First-principles data

r2SCAN gives scandium incorporated on the copper sublattice (ScCu) in CaCu$_2$O$_3$ in #59 (25% Sc doping) (remark: doubtful) a mean density of states in a window of roughly ±0.4 eV centred on E$_F$ of 0.243 states/eV per atom.

MVS predicts that Ge2SnSiC6 in Cm has a mean density of states in a window of roughly ±0.4 eV centred on E$_F$ of 0.160 states/eV per atom.

HSE06 predicts that a neutral Pd vacancy (site 1 of 2) in Pd3Au in I4/mmm (32-atom cell) has a mean density of states in a window of roughly ±0.4 eV centred on E$_F$ of 0.909 states/eV per atom.

r2SCAN+D3(BJ)-ATM gives Au$_3$Ag$_7$Zn in #143 (remark: doubtful) a mean density of states in a window of roughly ±0.4 eV centred on E$_F$ of 0.239 states/eV per atom.